Within HSE06, S-site Sn (Sn_{S}) in ordered ZnSe0.25S0.75 (space group P-43m, No. 215) (atomically ordered alloy) is found to have an emission FWHM at 300 K for electron capture in charge state +1 of 0.41 eV.
Zn-site W (W_{Zn}) in zinc-blende ZnS was studied in HSE06, where its emission FWHM at 300 K for electron capture in charge state +2 equals 0.30 eV.
Within DD-RSH-CAM, K on Zn's site in MgZnSe2 (space group P-4m2) (an ordered alloy) (remark: a lower state may be missing; a charge may not be stable; this method missed its lab check on levels) is found to have an emission FWHM at 300 K for electron capture in charge state 0 of 0.37 eV.
Ga-site Au (Au_{Ga}) in ordered Ga0.125Al0.875N (space group Cm, No. 8) (atomically ordered alloy) was studied in DD-RSH-CAM, where its emission linewidth at 300 K for hole capture by the -2 charge state equals 0.51 eV.
Within HSE06, Pd on Nb's site in ferroelectric LiNbO3 (space group R3c) (remark: a charge may not be stable) is found to have an emission linewidth at 300 K for hole capture by the -2 charge state of 0.74 eV.
O-site N (N_{O}) in ordered Mg0.5Zn0.5O (space group Pmc21, No. 26) (ordered alloy, lattice site 2a, coordination shell Mg ×2, Zn ×2 at avg. 1.98 Å) was studied in HSE06 (remark: not checked against measurements), where its emission linewidth at 300 K for hole capture by the -1 charge state equals 0.59 eV.
Within DD-RSH-CAM, Mg-site Hf (Hf_{Mg}) in ordered Mg0.25Zn0.75Se (space group P-43m, No. 215) (atomically ordered alloy) is found to have an emission linewidth at 300 K for hole capture by the +1 charge state of 0.32 eV.
Within HSE06, Si-site Ti (Ti_{Si}) in zircon-type ZrSiO4 (remark: this method missed its lab check on levels) is found to have an emission linewidth at 300 K for hole capture by the -1 charge state of 0.79 eV.
An interstitial Mn atom (Mn_{i}) in B4C (space group Cm, No. 8) was studied in DD-RSH-CAM (remark: a lower state may be missing; this method missed its lab check on levels), where its emission FWHM at 300 K for electron capture in charge state +2 equals 0.38 eV.
Within HSE06, Y-site Fe (Fe_{Y}) in YAG (Y3Al5O12) (space group Ia-3d, No. 230) (remark: this method missed its lab check on levels) is found to have an emission FWHM at 300 K for electron capture in charge state 0 of 0.70 eV.
N on O's site in rhombohedral YOF (space group R-3m) was studied in DD-RSH-CAM (remark: this method missed its lab check on levels), where its emission FWHM at 300 K for electron capture in charge state 0 equals 0.71 eV.